DFT results

We ran r2SCAN on Sn impurity in hexagonal Hf (space group #194) (remark: this method missed its lab check on differences between solutes) and found that its equilibrium vacancy-mechanism diffusion activation energy Q, measured from its lowest-energy site is 3.39 eV.
We ran RPBE on r2SCAN geometries on Sb impurity in cubic W (space group #223) (remark: the same calculation in r2SCAN missed its lab check on differences between solutes) and found that its equilibrium vacancy-mechanism diffusion activation energy Q, measured from its lowest-energy site is 5.80 eV.
When Si impurity in cubic Ag (space group #225) is calculated with RPBE on r2SCAN geometries (remark: the same calculation in r2SCAN missed its lab check on differences between solutes), the equilibrium vacancy-mechanism diffusion activation energy Q, measured from its lowest-energy site is 0.92 eV.
We ran r2SCAN on Sc impurity in cubic Ta (space group #229) (remark: this method missed its lab check on differences between solutes) and found that its equilibrium vacancy-mechanism diffusion activation energy Q, measured from its lowest-energy site is 3.42 eV.